formula	space group	system	method	remark	result	experiment
L12 LaPb₃	Pm3̄m, #221	(111) surface, 5.7 Å thin film	revPBE	-	work function 3.2 eV	-
NbW₃Te₃SSe₄	-	atomically thin sheet	PBEsol	-	formation energy -0.5 eV/atom	-
RbBa₂PCl₂	P6̄m2, #187	-	PBEsol	-	lattice constant a 4.470 Å; lattice constant c 12.04 Å; density 3.681 g/cm³; mean distance to the nearest neighbour 3.215 Å; shortest distance between two atoms 3.144 Å	-
InGa₂As₃	P1, #1	neutral Ga vacancy (site 2 of 4), pure-element reservoirs, 24-atom supercell	PBE+D3(BJ)	doubtful: it includes the strain energy of another functional's geometry	formation energy 2.5 eV	-
Hf₃TiN₄	P1̄, #2	Mo substituting for Hf (site 2 of 2), +1.5% biaxial strain in the (010) plane (cubic {110}), 1 in 12 substituted	PBE	doubtful	substitution energy 2.9 eV	-
MoSeTe	Cm, #8	-	r²SCAN+rVV10	-	volume 23 Å³/atom	-
InGa₅P₃Sb₃	Cm, #8	-	SevenNet-l3i5 (machine-learned potential)	-	bulk modulus 52 GPa	-
AgNO₂	Imm2, #44	C substituting for N, site fraction 1/8	rVV10	-	net spin moment of the cell 1 μB; largest spin moment on one atom 0.083 μB	-
orthorhombic LiO₂	-	(001) surface, 5.3 Å thin film	PBEsol	-	ionization potential 4.6 eV	-
WMo₃S₈	Pmm2, #25	neutral Mo vacancy (site 2 of 3), supercell of 24 atoms	HSE06	doubtful: the moment doesn't fit the electron count, so bands are partly filled on this k-mesh	theoretical gap between filled and empty levels 0.000 eV; net spin moment of the cell 1.5 μB; largest spin moment on one atom 0.184 μB	-
Sc₂Si₃N₄O₃	P4̄2₁m, #113	-	MACE-MPA-0 (machine-learned potential)	-	highest zone-centre vibration of the computed cell 1055 cm⁻¹	-
BiTaSe4	P-6m2	Mg substituting for Bi, under -1.5% of biaxial strain in the (0001) plane, 1 in 4	rev-vdW-DF2	-	density of states within about 0.4 eV of the Fermi level 0.646 states/eV per atom	-
In₅P₂AsSb₂	R3m, #160	(112̄0) surface, 8.7 Å thin film	PBEsol	-	ionization potential 4.9 eV	-
WMoN₂	P3m1, #156	-	PET-MAD-S 1.6 (machine-learned potential)	-	shear modulus (Hill average) 160.3 GPa; Young's modulus (Hill average) 407.1 GPa; elastic constant C11 483.5 GPa; elastic constant C12 203.1 GPa; elastic constant C13 175.1 GPa; elastic constant C33 581.6 GPa	-
CdHg₂Zn₂Te₅	Imm2, #44	-	PW91	doubtful: it includes the strain energy of another functional's geometry	energy of mixing from Cd3Zn2Te5 and Hg3Zn2Te5 in the Imm2 structure 0.829 meV/atom	-
WCr2Si6	C222	(001) surface, 6.4 Å film	WC	doubtful: it includes the strain energy of another functional's geometry	surface energy 2.1 J/m2	-
WSiC₂	R3m, #160	neutral Si vacancy, pure-element reservoirs, 28-atom supercell	PBEsol	-	formation energy 3.9 eV	-
MoOSe	P2₁3, #198	(001) surface, 11.1 Å thin film	PBE	doubtful: it includes the strain energy of another functional's geometry	surface energy 0.0 J/m2	-
Al2TeSe	-	sheet	PBE0@PBE	doubtful	electron affinity 3.1 eV	-
In₇Bi	P6̄m2, #187	neutral In vacancy (site 1 of 3), In-rich limit, 24-atom supercell	PBE+D3(BJ)	doubtful: it includes the strain energy of another functional's geometry	formation energy 0.4 eV	-
SnGeC₂	-	atomically thin sheet	PBEsol	-	lattice constant a 3.393 Å; mean distance to the nearest neighbour 1.913 Å; height between the outermost atoms 0.000 Å; mean distance from Ge to its 3 nearest neighbours 1.894 Å; mean distance from Sn to its 3 nearest neighbours 2.031 Å	-
GaAl₂Sb₃	P3m1, #156	-	PBE	-	volume 30 Å³/atom	-
PbAlGeH	P3m1	-	r2SCAN	doubtful: two programs disagree under PBEsol	volume 19 Å³/atom	-
Zn₂C	P4₂/mnm, #136	(001) surface, 8.2 Å thin film	PBEsol	-	work function 4.6 eV	-
LiMg₆GaO₈	P4/mmm, #123	-	BLYP	-	theoretical widest gap near the Fermi level 2.376 eV; theoretical gap between filled and empty levels 2.376 eV	-
Mg3Zn2HgO6	C2	N substituting for O (site 2 of 3), 1 in 18	PBEsol	-	lattice constant a 10.23 Å; lattice constant b 4.728 Å; lattice constant c 6.521 Å; mean distance from the doped site to its 3 nearest neighbours 2.023 Å; change in volume per atom 0.253 %	-
AlN	-	biaxially strained by -0.5% in the (0001) plane	HSE06+D3(BJ)	-	theoretical widest gap near the Fermi level 5.665 eV; theoretical gap between filled and empty levels 5.665 eV	unstrained AlN (2H, P63mc): band gap = 6.2 eV (300 K)
tetragonal ZrO₂	-	(100) surface, 9.0 Å thin film	PW91	-	theoretical band gap 3.0 eV	bulk ZrO2 (tetragonal, P42/nmc): band gap = 5.8 eV
CoNiSi₄	P1̄, #2	neutral Ni vacancy, pure-element reservoirs, 36-atom supercell	PBEsol	-	formation energy 2.6 eV	-
chalcostibite CuSbS2	Pnma	(100) surface, 9.2 Å film	HSE06	-	theoretical smallest direct gap 1.048 eV	bulk CuSbS2 (Pnma): smallest direct gap = 1.6 eV (300 K, optical absorption)
spinel CdIn2O4	Fd-3m	neutral H interstitial, 28-atom cell	r2SCAN	-	theoretical widest gap near the Fermi level 1.345 eV; theoretical gap between filled and empty levels 0.000 eV	-
4H-SiC	P63mc	In substituting for Si (site 2 of 2), 1 in 16	AM05	doubtful: it includes the strain energy of another functional's geometry	substitution energy 4.5 eV	-